Computed values

## polar orthorhombic (Pca21) Hf0.5Zr0.5O2 with Sc on 3.12% of the cation sites and H on 1.56% of the anion sites, fully relaxed at zero stress, one Zr16Hf15ScO63H special quasirandom structure, uniform switching path that exchanges the polar and spacer layers
r2SCAN+rVV10 results
remark: not checked against measurements
energy of the reversed state relative to the start, with the dopants left in place: 9.4 meV per formula unit
spontaneous polarization (half the charge switched along c): 52.9 μC/cm²

## otherwise hydrogen-terminated Ge(111) surface, reaction I* + H* → HI(g) (recombinative desorption) at two neighbouring top atoms (Ge-I and Sn-H), surface supercell of 1.25 nm²
rev-vdW-DF2//r2SCAN+rVV10 results
remark: r2SCAN+rVV10 missed its lab check on barriers; no saddle was found
activation barrier: 1.84 eV